W3Pt (Pm-3n) by GGA-PBEsol → density of states within about 0.2 eV of the Fermi level 0.914 states/eV per atom, shear modulus (Hill average) 110.4 GPa, Young's modulus (Hill average) 297.2 GPa, elastic constant C11 617.1 GPa, elastic constant C12 171.9 GPa, elastic constant C44 66.22 GPa
ScCd2Zn (Fm-3m) by r²SCAN → density of states within about 0.2 eV of the Fermi level 0.334 states/eV per atom, mean Fermi velocity 7.589 10⁵ m/s, shear modulus (Hill average) 25.90 GPa, Young's modulus (Hill average) 69.90 GPa, elastic constant C11 91.63 GPa, elastic constant C12 70.14 GPa
Y2MnCu4As3 (P-4m2) by GGA-PBEsol → density of states within about 0.2 eV of the Fermi level 0.490 states/eV per atom, spin polarisation near the Fermi level -39.14 %, largest spin moment on one atom 3.462 μB
ScCr4C4 (I4/m), P = 4 GPa by WC → density of states within about 0.2 eV of the Fermi level 0.764 states/eV per atom